Relaxed structures from a DFT study of a recoiling Si atom in SiO2; α-quartz structure, bonded to 4 O, 180-atom cell at 0 K, 49° from pointing at a bonded neighbour, on a line that passes 1.2 Å from the O atom 3.3 Å ahead

They can include metastable forms, forms that only their symmetry keeps from distorting, and reference structures, such as a clean host or a free molecule. Many lattices were held, and may come from another functional. Learned potentials proposed many of the starting structures, and made any amorphous part.

A supercell after a recoil (120 O and 60 Si atoms), relaxed in r2SCAN:
180
Lattice="2.4538 -12.7503 5.4025 12.269 4.2501 -5.4025 -4.9076 8.5002 10.8049" pbc="T T T"
O 10.58 4.722 -3.176
O 8.737 2.982 -2.503
Si 12.125 -0.214 -1.891
Si 9.701 4.15 -1.939
O 6.335 0.996 -1.37
O 11.215 1.014 -1.374
O 8.802 5.327 -1.298
O 10.709 3.551 -0.817
O 8.256 -0.642 -0.722
O 5.771 3.466 -0.699
Si 11.233 2.15 -0.208
Si 8.759 -2.022 -0.07
Si 6.292 2.046 -0.142
Si 8.686 6.384 -0.071
Si 11.163 -6.354 -0.027
O 12.631 -6.025 0.547
O 7.752 2.282 0.512
O 10.159 6.681 0.545
O 5.247 -1.89 0.594
O 10.22 -1.844 0.581
O 2.858 2.398 0.758
O 5.287 1.422 0.966
O 10.272 1.648 0.983
O 2.84 -2.771 1.113
O 7.729 -2.533 1.067
O 7.787 5.728 1.092
O 10.164 -6.717 1.183
O 12.632 -2.658 1.154
Si 8.826 1.856 1.645
Si 13.61 -6.612 1.706
Si 1.349 -2.549 1.691
Si 8.669 -6.556 1.782
Si 11.165 -2.41 1.773
Si 6.289 -2.253 1.773
Si 3.891 1.665 1.754
Si 6.361 5.744 1.89
O 0.802 -3.958 2.293
O 3.26 0.263 2.266
O 8.418 0.442 2.31
O 8.033 9.057 2.319
O 8.197 -7.959 2.417
O 10.608 -3.808 2.361
O 5.88 -3.611 2.547
O 6.246 4.221 2.488
O 6.303 -0.999 2.81
O 8.898 2.97 2.821
O 4.078 -5.53 2.922
O 8.634 -5.412 2.933
O 1.359 -1.433 2.872
O 11.214 -1.33 2.97
O 4.211 2.6 3.037
O 6.471 6.964 2.963
Si 7.266 0.165 3.418
Si 7.274 -8.665 3.548
Si 2.312 -0.266 3.473
Si 5.687 3.075 3.497
Si 9.807 4.118 3.492
Si 7.244 8.273 3.503
Si 4.992 -4.405 3.645
Si 9.634 -4.303 3.57
Si 2.488 -8.582 3.706
O 6.52 1.612 3.67
O 3.933 5.478 3.833
O 8.796 -3.028 4.127
O 1.419 0.941 4.083
O 6.279 -7.584 4.205
O 1.47 -7.445 4.231
O 8.862 5.236 4.18
O 6.228 9.344 4.183
O 3.959 -3.371 4.331
O 0.9 3.483 4.626
O 3.241 -0.85 4.657
O 8.004 -0.511 4.717
O 8.296 7.777 4.651
O 5.973 -5.064 4.759
O 0.735 -4.978 4.761
O 10.508 -4.982 4.756
O 3.212 7.887 4.807
O 3.473 -9.079 4.881
O 5.751 3.723 4.988
Si 3.776 6.349 5.096
Si 1.381 2.077 5.244
Si 8.632 -1.907 5.3
Si 8.764 6.382 5.316
Si 6.278 10.539 5.279
Si 3.893 -10.544 5.425
Si 6.288 -6.519 5.433
Si 1.344 -6.331 5.406
Si 3.802 -2.17 5.394
O 0.433 -1.887 5.838
O 2.856 2.231 5.908
O 7.769 10.704 5.881
O 2.775 -5.989 6.037
O 10.066 -1.645 6.014
O 0.324 6.558 5.997
O 5.175 6.675 5.976
O 5.219 -1.777 6.051
O 7.712 -6.584 6.182
O 2.823 5.757 6.338
O 7.677 -2.541 6.442
O 0.368 1.642 6.429
Si 6.173 3.17 6.406
O 7.672 5.855 6.419
O 2.807 -11.102 6.484
O 5.15 -6.905 6.483
O 10.105 1.701 6.505
O 7.723 2.834 6.452
O 5.28 10.188 6.494
O 2.808 -2.651 6.572
O 5.296 1.914 6.887
Si 6.215 6.15 7.023
Si 1.314 -2.387 7.109
Si -1.084 1.907 7.086
Si 1.426 6.039 7.064
Si 3.802 10.39 7.1
Si 3.757 -6.588 7.193
Si 6.241 -2.373 7.154
Si 11.039 -2.275 7.158
Si 3.697 1.885 7.229
Si 8.77 1.96 7.351
O 5.726 4.496 7.529
O 0.718 -3.75 7.732
O 5.751 -3.796 7.734
O -1.557 0.505 7.726
O 3.339 8.966 7.692
O 3.124 -7.956 7.764
O 3.31 0.45 7.829
O 8.105 0.565 7.794
O 0.898 4.675 7.774
O 1.39 -9.826 8.344
O 1.335 -1.254 8.274
O -1.026 2.99 8.292
O 3.582 3.08 8.349
O 1.541 7.138 8.261
O 3.828 -5.484 8.364
O 6.328 -1.301 8.364
O 6.304 7.039 8.364
O 9.002 2.871 8.656
Si -0.09 4.142 8.931
Si 4.689 4.094 8.926
Si 2.407 8.354 8.851
Si 2.305 -8.641 8.964
Si -0.124 -4.397 8.953
Si 4.811 -4.345 8.951
Si 7.266 -0.152 8.982
Si 2.286 -0.139 8.952
Si -2.567 8.391 8.994
O 3.871 -3.119 9.464
O 1.373 1.081 9.49
O -1.031 5.319 9.515
O 3.986 5.402 9.494
O -1.099 -3.298 9.624
O 1.324 -7.578 9.683
O 6.313 0.924 9.725
O 8.316 -0.793 10.025
O 5.721 3.468 9.975
O 0.889 -4.984 10.068
O -1.52 -0.747 10.059
O 3.15 -0.72 10.188
O 0.777 3.549 10.173
O -1.701 7.751 10.202
Si 3.789 -2.114 10.72
Si 1.334 2.135 10.719
Si 1.308 -6.38 10.777
Si -1.101 -2.142 10.751
Si -1.116 6.351 10.76
O 2.809 2.367 11.341
O 0.368 -1.976 11.391
O 5.248 -1.822 11.354
O -2.1 2.369 11.475
O 0.238 -6.766 11.929
O 2.84 -2.74 11.876
O 0.372 1.532 11.869
Si 1.393 -2.479 12.542
Si -1.038 1.849 12.586
O 0.872 -3.858 13.208
O -1.581 0.474 13.246
O 1.48 -1.334 13.681
O -1.137 -5.453 13.782
O -0.928 -3.094 14.994

A supercell after a recoil (120 O and 60 Si atoms), relaxed in r2SCAN:
180
Lattice="2.4538 -12.7503 5.4025 12.269 4.2501 -5.4025 -4.9076 8.5002 10.8049" pbc="T T T"
O 10.774 4.79 -3.056
O 8.796 3.04 -2.555
Si 12.007 -0.267 -2.062
Si 7.274 -0.204 -1.866
Si 9.808 4.13 -1.926
O 6.251 0.89 -1.259
O 11.093 0.851 -1.326
O 8.874 5.261 -1.26
O 10.753 3.421 -0.82
O 5.631 3.366 -0.678
O 8.199 -0.743 -0.642
Si 11.187 2.003 -0.179
Si 8.8 -2.155 -0.145
Si 6.248 2.004 -0.077
Si 11.231 -6.343 -0.038
Si 8.623 6.291 -0.047
O 12.739 -6.14 0.512
O 5.33 -2.051 0.546
O 7.748 2.279 0.471
O 10.175 -1.881 0.643
O 10.016 6.572 0.715
O 7.774 -2.979 0.801
O 7.509 5.648 0.945
O 10.214 1.589 1.047
O 2.805 -2.683 1.081
O 12.628 -2.685 1.083
O 5.357 1.439 1.139
O 10.236 -6.67 1.195
O 0.529 1.978 1.318
O 2.897 3.321 1.424
Si 6.384 -2.699 1.58
Si 6.104 6.089 1.628
Si 1.326 -2.423 1.675
Si 8.735 1.786 1.663
Si 8.747 -6.518 1.822
Si 13.696 -6.515 1.774
Si 11.197 -2.413 1.78
O 5.228 4.76 1.972
O 5.748 -4.038 2.218
O 0.751 -3.799 2.302
O 8.246 0.375 2.289
O 10.704 -3.795 2.443
O 3.516 0.267 2.503
O 8.089 9.331 2.498
O 8.353 -7.894 2.572
Si 4.815 1.235 2.645
Si 3.93 3.987 2.601
O 6.684 -1.697 2.796
O 1.384 -1.258 2.805
O 8.743 2.894 2.844
O 6.456 7.143 2.813
O 3.778 -5.608 2.866
O 8.682 -5.327 2.925
O 11.28 -1.309 2.955
O 4.374 2.619 3.328
Si 4.73 -4.427 3.42
Si 7.255 -0.308 3.373
Si 2.35 -0.188 3.537
Si 9.685 4.051 3.457
Si 7.242 8.383 3.503
Si 7.285 -8.547 3.598
Si 9.72 -4.299 3.631
O 5.967 0.639 3.624
Si 2.593 -8.73 3.693
O 3.395 4.995 3.786
O 3.843 -3.172 3.937
O 8.814 5.306 3.972
O 1.471 1.067 4.053
O 1.411 -7.725 4.169
O 6.353 -7.42 4.286
O 8.962 -3.038 4.288
O 6.16 9.322 4.256
O 0.627 -5.228 4.488
O 3.135 7.516 4.498
O 8.279 7.802 4.607
O 5.586 -4.912 4.696
O 8.058 -0.613 4.744
O 0.762 3.541 4.653
O 4.638 -11.37 4.84
O 10.554 -5.038 4.797
O 3.103 -0.814 4.829
O 3.642 -8.939 4.91
O 6.103 4.058 4.886
Si 3.616 6.059 5.012
Si 1.275 -6.5 5.222
Si 8.741 6.367 5.186
Si 3.785 -2.214 5.252
Si 1.307 2.141 5.254
Si 6.214 10.528 5.332
Si 6.19 -6.237 5.376
Si 8.716 -1.927 5.442
O 5.079 6.383 5.662
O 2.746 -6.124 5.779
O 0.426 -2.085 5.788
O 5.27 -1.961 5.834
Si 4.215 -10.14 5.856
O 7.712 10.813 5.875
O 7.641 -5.841 5.964
O 2.721 2.409 5.984
O 0.331 6.667 6.025
Si 6.283 3.181 6.12
O 10.081 -1.483 6.192
O 0.27 1.549 6.343
O 2.715 5.603 6.288
O 7.693 5.906 6.327
O 2.862 -2.856 6.421
O 10.097 1.534 6.438
O 7.713 -2.559 6.548
O 5.176 -6.712 6.564
O 5.278 1.975 6.556
O 7.767 2.766 6.589
O 5.294 10.086 6.582
Si 6.164 6.024 6.786
Si 1.404 -2.479 7.021
Si 3.638 -6.523 7.067
Si 6.204 -2.382 7.091
Si -1.129 1.741 7.12
Si 3.761 1.964 7.126
Si 1.36 5.993 7.076
Si 3.812 10.362 7.152
Si 11.084 -1.979 7.374
Si 8.819 1.827 7.369
O 5.813 4.493 7.496
O 0.828 -3.795 7.743
O 5.691 -3.769 7.736
O -1.568 0.295 7.692
O 3.371 0.521 7.721
O 0.754 4.631 7.701
O 3.046 -7.844 7.796
O 8.121 0.438 7.796
O 3.276 8.986 7.798
O 6.157 7.136 7.982
O 1.514 -1.282 8.112
O 3.597 -5.345 8.161
O 6.163 -1.243 8.249
O -0.986 2.787 8.347
O 1.59 7.042 8.288
O 1.234 -9.66 8.353
O 3.76 3.05 8.352
O 9.31 2.59 8.711
Si 2.408 -0.148 8.843
Si -0.09 -4.355 8.941
Si 4.7 -4.396 8.854
Si 7.163 -0.181 8.945
Si -0.099 4.003 8.924
Si 4.873 4.097 8.856
Si 2.19 -8.525 9.001
Si -2.384 8.634 9.232
O 4.173 5.447 9.334
O -1.067 -3.21 9.515
O 1.446 0.958 9.531
O 3.853 -3.258 9.609
O -1.065 5.112 9.583
O 6.279 0.973 9.661
O 1.25 -7.467 9.791
O 3.339 -0.743 10.021
O 5.837 3.52 10.009
O 0.864 -4.878 10.134
O 8.105 -0.874 10.058
O -1.718 -0.753 10.109
O 0.907 3.458 10.071
O -1.429 7.666 10.082
Si -1.164 -2.137 10.722
Si 3.821 -2.108 10.731
Si 1.381 2.058 10.725
Si -1.057 6.254 10.73
Si 1.278 -6.251 10.874
O -2.096 2.261 11.318
O 0.294 -1.864 11.362
O 5.298 -1.897 11.352
O 2.825 2.296 11.408
O 2.796 -2.521 11.911
O 0.357 1.561 11.877
O 0.273 -6.512 12.117
Si 1.335 -2.236 12.542
Si -1.119 1.764 12.502
O -1.596 0.366 13.169
O 0.865 -3.548 13.345
O 1.382 -1.004 13.579
O -1.094 -5.083 13.955

A supercell after a recoil (120 O and 60 Si atoms), relaxed in r2SCAN:
180
Lattice="2.4538 -12.7503 5.4025 12.269 4.2501 -5.4025 -4.9076 8.5002 10.8049" pbc="T T T"
O 10.789 4.762 -3.001
O 8.818 3.018 -2.521
Si 12.024 -0.21 -2.095
Si 7.303 -0.254 -1.881
Si 9.796 4.131 -1.879
O 11.133 0.95 -1.383
O 8.837 5.279 -1.273
O 6.262 0.804 -1.225
O 8.252 -0.805 -0.685
O 5.613 3.282 -0.677
O 10.694 3.468 -0.699
Si 11.208 2.023 -0.169
Si 8.768 -2.21 -0.077
Si 6.296 1.949 -0.081
Si 8.601 6.286 -0.033
O 7.813 2.234 0.417
O 12.724 -6.18 0.538
O 5.359 -2.025 0.467
O 10.217 -1.965 0.581
O 9.99 6.507 0.751
O 7.465 5.641 0.933
O 2.863 -2.685 1.049
O 10.261 1.51 1.045
O 7.792 -2.768 1.094
O 12.654 -2.689 1.105
O 10.238 -6.794 1.172
O 5.493 1.402 1.222
O 0.512 1.919 1.287
O 2.819 3.316 1.257
Si 8.783 1.759 1.633
Si 6.048 6.074 1.591
Si 6.307 -2.528 1.665
Si 1.394 -2.418 1.664
Si 8.766 -6.603 1.819
Si 13.692 -6.557 1.783
Si 11.203 -2.451 1.768
O 5.159 4.732 1.883
O 5.711 -3.884 2.296
O 0.859 -3.779 2.339
O 8.252 0.368 2.294
O 8.044 9.255 2.441
O 10.714 -3.826 2.454
Si 3.809 4.015 2.47
O 8.347 -7.974 2.569
O 3.73 0.157 2.653
Si 4.863 1.3 2.689
O 3.748 -5.559 2.803
O 6.361 -1.386 2.827
O 1.483 -1.23 2.767
O 8.782 2.868 2.807
O 6.365 7.116 2.795
O 8.727 -5.423 2.934
O 11.238 -1.333 2.938
O 4.201 2.637 3.231
Si 4.674 -4.4 3.427
Si 7.267 -0.202 3.432
Si 2.41 -8.731 3.526
Si 9.722 4.009 3.463
Si 7.199 8.334 3.475
Si 7.273 -8.622 3.591
Si 9.717 -4.344 3.62
Si 2.43 -0.208 3.575
O 3.344 5.005 3.7
O 6.141 1.017 3.817
O 3.767 -3.19 4.008
O 1.553 1.078 4.003
O 8.819 5.246 3.951
O 1.364 -7.662 4.135
O 8.873 -3.096 4.216
O 6.343 -7.487 4.276
O 6.171 9.308 4.261
O 0.56 -5.206 4.5
O 3.197 7.494 4.495
O 8.254 7.724 4.535
O 0.799 3.531 4.614
O 3.449 -9.139 4.705
O 5.537 -4.963 4.664
O 4.582 -11.46 4.764
O 10.553 -5.023 4.827
O 8.052 -0.658 4.753
O 6.06 3.776 4.758
O 3.074 -0.838 4.918
Si 3.644 6.008 4.973
Si 1.248 -6.469 5.216
Si 1.337 2.131 5.223
Si 8.712 6.311 5.162
Si 6.161 -6.278 5.333
Si 3.764 -2.238 5.324
Si 6.243 10.507 5.347
Si 8.712 -2.007 5.403
Si 6.309 2.396 5.351
O 5.123 6.236 5.607
Si 4.124 -10.204 5.731
O 2.72 -6.078 5.781
O 0.447 -2.081 5.808
O 7.603 -5.847 5.92
O 5.273 -1.991 5.851
O 7.801 2.073 5.901
O 7.747 10.788 5.88
O 2.735 2.38 5.982
O 0.332 6.643 6.005
O 10.124 -1.608 6.079
O 2.719 5.562 6.234
O 0.261 1.521 6.267
O 5.248 1.616 6.313
O 7.676 5.82 6.294
O 5.145 -6.755 6.525
O 2.866 -2.871 6.512
O 7.725 -2.605 6.534
O 10.263 1.489 6.542
O 5.323 10.079 6.601
Si 6.163 6 6.827
Si 1.38 5.96 7.037
Si 3.616 -6.519 7.055
Si 1.389 -2.493 7.068
Si 6.223 -2.419 7.098
Si -1.103 1.695 7.109
Si 8.775 1.695 7.14
Si 3.823 1.856 7.053
Si 3.84 10.358 7.165
Si 11.083 -2.077 7.316
O 3.032 -7.86 7.75
O 5.706 -3.809 7.727
O -1.498 0.251 7.726
O 3.344 0.458 7.705
O 0.78 4.598 7.667
O 5.797 4.71 7.73
O 0.803 -3.818 7.767
O 8.22 0.335 7.805
O 3.277 8.988 7.796
O 6.174 7.291 7.851
O 3.62 -5.375 8.184
O 1.477 -1.307 8.17
O 1.621 7.009 8.245
O 6.21 -1.285 8.256
O -0.924 2.742 8.328
O 8.884 2.803 8.323
O 3.949 2.925 8.263
O 1.253 -9.691 8.353
Si -0.128 -4.393 8.947
Si 4.735 -4.428 8.869
Si 2.407 -0.173 8.86
Si 7.214 -0.217 8.947
Si -0.056 3.973 8.9
Si 4.882 4.081 8.893
Si 2.208 -8.544 8.975
Si -2.408 8.566 9.144
O -1.115 -3.249 9.511
O 1.46 0.945 9.548
O -1.038 5.078 9.545
O 3.918 5.207 9.534
O 3.903 -3.283 9.628
O 6.326 0.957 9.614
O 1.268 -7.484 9.758
O 3.355 -0.77 10.027
O -1.431 7.63 10.001
O 8.132 -0.887 10.092
O -1.735 -0.806 10.149
O 0.943 3.463 10.072
O 5.824 3.489 10.071
O 0.804 -4.912 10.163
Si -1.114 -2.179 10.725
Si 3.864 -2.122 10.74
Si 1.393 2.055 10.731
Si -1.03 6.238 10.669
Si 6.322 2.112 10.756
Si 1.279 -6.29 10.863
O 0.39 -1.919 11.26
O -2.117 2.281 11.265
O 5.339 -1.887 11.358
O 2.829 2.27 11.435
O 2.856 -2.548 11.934
O 0.343 1.584 11.87
O 0.29 -6.615 12.105
Si 1.365 -2.29 12.502
Si -1.148 1.795 12.457
O -1.645 0.401 13.105
O 0.848 -3.61 13.264
O 1.367 -1.074 13.565
O -1.11 -5.171 13.888

A supercell after a recoil (120 O and 60 Si atoms), relaxed in r2SCAN:
180
Lattice="2.4538 -12.7503 5.4025 12.269 4.2501 -5.4025 -4.9076 8.5002 10.8049" pbc="T T T"
O 10.531 4.764 -2.87
O 8.603 3.094 -2.49
Si 11.997 -0.182 -1.885
Si 9.541 4.17 -1.728
O 6.368 0.749 -1.292
O 11.096 0.977 -1.223
O 8.58 5.245 -1.016
O 8.317 -0.847 -0.766
O 5.852 3.305 -0.833
O 10.486 3.465 -0.613
Si 8.861 -2.187 -0.101
Si 6.293 1.92 -0.132
Si 11.129 2.1 -0.054
Si 8.277 6.234 0.266
O 12.675 -6.279 0.512
O 7.757 2.123 0.54
O 5.207 -2.528 0.672
O 7.527 -2.856 0.845
O 10.085 -1.999 0.85
O 9.732 6.586 0.928
O 12.545 -2.783 1.021
O 5.22 1.47 0.973
O 2.695 -2.849 1.125
O 2.819 2.543 1.065
O 10.192 -6.769 1.225
O 10.251 1.556 1.186
O 0.355 1.655 1.329
O 7.264 5.648 1.317
Si 13.551 -6.658 1.821
Si 8.705 -6.586 1.809
Si 1.25 -2.431 1.773
Si 8.752 1.733 1.759
Si 11.227 -2.525 1.896
Si 6.288 -2.624 1.983
Si 3.974 1.768 1.993
O 3.306 0.27 2.232
O 0.604 -3.8 2.313
O 8.352 0.266 2.341
O 8.156 -7.981 2.381
Si 5.838 5.833 2.445
O 8.226 9.042 2.437
O 10.746 -3.893 2.6
O 5.99 -4.007 2.674
O 8.665 -5.446 2.948
O 6.404 -1.347 2.87
O 6.298 4.278 2.932
O 4.026 -5.703 2.967
O 1.446 -1.404 2.994
O 11.35 -1.346 2.974
O 8.733 2.819 2.959
O 6.438 7.187 3.15
O 4.415 2.392 3.395
Si 2.437 -0.218 3.5
Si 7.342 -0.143 3.534
O 4.385 5.815 3.532
Si 7.298 -8.702 3.557
Si 9.614 4.025 3.585
Si 7.343 8.382 3.632
Si 9.659 -4.413 3.701
Si 4.886 -4.598 3.753
O 6.387 1.043 3.906
O 1.573 0.994 4.119
O 1.528 -7.548 4.168
O 3.932 -3.374 4.193
O 8.78 -3.128 4.161
O 8.806 5.286 4.191
O 6.402 -7.602 4.31
O 6.125 4.001 4.349
O 6.396 9.532 4.274
O 4.202 -11.82 4.603
O 0.695 -5.081 4.634
O 3.414 -0.829 4.637
Si 5.779 2.382 4.636
O 0.651 3.456 4.626
O 3.269 -9.434 4.71
O 8.142 -0.728 4.799
O 3.202 7.824 4.789
O 8.391 7.844 4.757
O 5.728 -5.167 4.987
O 10.305 -5.083 4.995
Si 3.953 6.367 4.957
Si 1.288 -6.427 5.3
Si 3.873 -2.205 5.332
Si 1.121 2.042 5.253
Si 6.307 10.765 5.304
Si 8.741 -2.091 5.415
Si 8.755 6.392 5.37
Si 3.919 -10.603 5.643
Si 6.15 -6.633 5.586
O 7.283 2.456 5.82
O 0.404 6.598 5.804
O 5.355 -1.992 5.935
O 0.381 -1.937 5.863
O 4.824 1.974 5.914
O 2.837 5.522 5.893
O 2.638 -5.969 6.049
O 10.213 -1.823 6.035
O -0.105 1.358 6.049
O 5.213 6.626 5.951
O 2.263 2.375 6.327
O 4.9 -7.198 6.416
O 9.797 1.538 6.354
O 7.408 -6.497 6.518
O 2.838 -2.646 6.491
O 7.72 5.976 6.536
O 5.278 10.426 6.498
O 7.794 -2.673 6.588
O -2.034 6.042 6.677
Si 1.547 5.986 6.757
Si 8.31 1.965 6.919
Si 3.662 1.925 6.983
Si 1.359 -2.366 7.082
Si -1.303 1.65 7.071
Si 6.212 6.105 7.081
Si 3.806 10.496 7.136
Si 3.6 -6.654 7.162
Si 6.294 -2.486 7.165
Si 11.179 -2.299 7.251
O 0.822 4.715 7.559
O 5.737 -3.88 7.745
O 3.465 0.446 7.658
O 7.801 0.596 7.652
O 5.775 4.676 7.696
O 2.904 -7.966 7.77
O 0.823 -3.707 7.804
O -1.677 0.265 7.787
O 3.539 9.063 7.818
O 1.889 7.121 7.871
O 1.429 -1.168 8.175
O -0.804 2.693 8.244
O 8.671 3.005 8.168
O 1.119 -9.747 8.34
O 3.85 -5.58 8.337
O 3.911 2.92 8.256
O 6.138 7.157 8.329
O 6.281 -1.406 8.368
Si -0.091 4.022 8.689
Si 2.457 -0.096 8.806
Si 2.539 8.285 8.785
Si 4.778 -4.404 8.942
Si 7.151 -0.148 8.901
Si 4.927 3.998 8.864
Si 2.079 -8.625 8.974
Si -0.097 -4.342 8.972
Si -2.435 8.323 9.117
O 1.566 1.141 9.411
O 3.817 -3.214 9.486
O -1.099 4.992 9.52
O -1.139 -3.266 9.555
O 4.005 5.135 9.616
O 1.162 -7.505 9.697
O 6.146 0.825 9.721
O 8.305 -0.65 9.93
O 5.85 3.416 10.044
O 0.97 3.627 10.042
O 3.269 -0.72 10.053
O -1.427 7.497 10.112
O 0.845 -4.898 10.168
O -1.702 -0.758 10.186
Si 1.515 5.444 10.168
Si 3.749 -2.134 10.687
Si 1.443 2.095 10.689
Si -1.249 6.055 10.742
Si 1.312 -6.314 10.784
Si -1.309 -2.209 10.778
Si 6.265 2.036 10.777
O 5.187 -1.916 11.381
O 2.843 2.44 11.388
O -4.512 6.76 11.397
O 0.126 -2.064 11.509
O -2.06 2.321 11.472
O 2.695 -2.63 11.811
O 0.384 1.583 11.774
Si 1.281 -2.436 12.565
Si -1.041 1.724 12.565
O -1.509 0.321 13.194
O 0.929 -3.814 13.336
O 1.389 -1.26 13.665
O -1.055 -5.449 13.857
Si -2.54 -0.281 14.322

A supercell after a recoil (120 O and 60 Si atoms), relaxed in r2SCAN:
180
Lattice="2.4538 -12.7503 5.4025 12.269 4.2501 -5.4025 -4.9076 8.5002 10.8049" pbc="T T T"
O 10.496 4.669 -3.146
O 8.664 2.982 -2.505
Si 12.104 -0.225 -1.896
Si 9.657 4.107 -1.887
O 6.093 1.282 -1.464
O 11.147 0.926 -1.283
O 8.745 5.226 -1.178
O 10.677 3.462 -0.814
O 5.906 3.725 -0.748
O 7.75 -1.186 -0.316
Si 11.185 2.08 -0.154
Si 6.216 2.281 -0.12
Si 8.663 -2.506 0.04
Si 8.603 6.271 0.056
Si 6.394 -0.56 0.315
O 12.693 -6.152 0.453
O 7.704 2.19 0.505
O 10.092 -2.078 0.631
O 10.056 6.65 0.646
O 5.411 -2.311 0.653
O 12.591 -2.774 1.032
O 5.108 1.893 0.954
O 10.224 -6.787 1.102
O 10.213 1.634 1.054
O 7.811 -3.268 1.209
O 2.834 -2.69 1.229
O 0.334 1.542 1.224
O 2.686 2.636 1.194
O 7.683 5.621 1.212
Si 13.553 -6.687 1.71
Si 8.744 -6.596 1.706
Si 8.753 1.796 1.704
Si 11.183 -2.518 1.76
Si 1.312 -2.419 1.753
Si 6.428 -2.856 1.912
Si 3.905 1.903 2.062
Si 6.293 5.763 2.074
O 3.369 0.338 2.215
O 8.189 -8.008 2.275
O 8.364 0.333 2.302
O 0.772 -3.802 2.366
O 10.713 -3.884 2.492
O 8.209 8.988 2.474
O 5.784 -4.084 2.646
O 5.89 4.296 2.719
O 6.596 -1.488 2.757
O 6.38 -9.724 2.915
O 8.73 -5.538 2.933
O 1.372 -1.272 2.886
O 11.268 -1.341 2.866
O 8.796 2.891 2.887
O 3.972 -5.842 3.097
O 6.483 7.018 3.074
Si 2.445 -0.183 3.445
Si 7.312 -8.528 3.524
Si 7.385 -0.215 3.485
O 4.399 2.37 3.506
Si 9.735 4.06 3.506
Si 9.694 -4.434 3.625
Si 7.319 8.272 3.633
Si 4.795 -4.657 3.809
O 6.356 0.917 3.864
O 6.408 3.851 4.025
O 1.63 1.055 4.078
O 3.5 5.411 4.089
O 1.536 -7.565 4.158
O 6.338 -7.465 4.222
O 8.811 -3.213 4.217
O 8.908 5.261 4.189
O 6.307 9.395 4.216
O 3.805 -3.467 4.259
O 4.336 -11.811 4.624
O 3.36 -0.88 4.587
Si 5.814 2.316 4.582
O 3.259 -9.48 4.671
O 0.767 -5.081 4.683
O 0.592 3.432 4.704
O 8.217 -0.756 4.755
O 8.327 7.77 4.799
O 10.454 -5.099 4.877
O 3.207 7.935 4.871
O 5.734 -5.115 5.047
Si 6.291 10.64 5.241
Si 1.356 -6.452 5.317
Si 3.828 -2.234 5.321
Si 1.254 2.079 5.267
Si 3.715 6.38 5.264
Si 8.756 -2.126 5.425
Si 8.777 6.33 5.398
Si 3.917 -10.608 5.639
Si 6.215 -6.581 5.593
O 7.378 2.445 5.698
O 0.376 6.361 5.748
O 0.405 -1.992 5.844
O 5.338 -2.034 5.862
O 5.235 6.643 5.877
O 7.758 10.835 5.913
O 2.746 -6.084 6.046
O 4.972 1.861 5.955
O 10.202 -1.85 6.105
O 0.187 1.315 6.216
O 2.469 2.496 6.216
O 9.937 1.703 6.335
O 7.616 -6.572 6.377
O 5.242 10.283 6.436
O 5.064 -7.146 6.546
O 7.706 5.826 6.484
O 7.761 -2.679 6.574
O 2.858 -2.608 6.558
O -2.052 5.954 6.662
O 2.846 6.075 6.678
Si 8.384 1.984 6.848
Si -1.117 1.749 7.04
Si 3.747 1.879 6.975
Si 6.197 6.081 7.021
Si 3.772 10.535 6.996
Si 6.257 -2.456 7.131
Si 1.348 -2.408 7.09
Si 1.312 6.186 7.056
Si 3.691 -6.685 7.239
Si 11.192 -2.356 7.291
O 2.995 9.184 7.47
O 7.974 0.557 7.558
O 5.676 4.683 7.635
O -1.672 0.383 7.672
O 3.348 0.417 7.651
O 2.973 -8.004 7.818
O 0.842 -3.777 7.782
O 5.7 -3.798 7.817
Si 1.473 9.075 7.929
O 0.826 4.949 7.965
O 1.004 7.558 7.952
O 8.624 2.995 8.146
O 1.331 -1.225 8.197
O -0.809 2.851 8.187
O 1.2 -9.866 8.315
O 3.808 -5.518 8.349
O 6.249 -1.295 8.259
O 3.99 2.797 8.287
O 6.268 7.139 8.263
Si 2.323 -0.105 8.801
Si 7.229 -0.124 8.806
Si 4.847 4.033 8.835
Si -0.092 -4.431 8.926
Si -0.064 4.045 8.947
Si 2.095 -8.694 8.971
Si 4.78 -4.412 9.002
Si -2.354 8.288 9.158
O 1.436 1.078 9.445
O 3.847 5.114 9.52
O 1.075 -7.616 9.63
O -1.068 -3.323 9.57
O 3.775 -3.227 9.583
O 6.288 0.938 9.583
O -1.169 4.971 9.697
O 8.298 -0.759 9.871
O -1.473 -0.769 9.993
O 5.836 3.516 10.012
O 0.829 -5.028 10.122
O 3.062 -0.768 10.117
O -1.283 7.528 10.123
O 0.861 3.498 10.153
Si 1.273 -6.458 10.739
Si -1.164 -2.18 10.708
Si 3.824 -2.055 10.655
Si 1.383 2.082 10.713
Si 6.299 2.125 10.676
Si -1.07 6.096 10.83
O 5.252 -1.614 11.233
O 2.847 2.368 11.325
O 0.336 -2.063 11.418
O -2.052 2.285 11.521
O 0.419 1.505 11.887
O 2.974 -2.713 12.117
Si 1.307 -2.391 12.641
Si -1.028 1.67 12.613
O -1.526 0.234 13.159
O 0.957 -3.786 13.342
O -0.958 -5.495 13.893
Si -2.567 -0.308 14.301
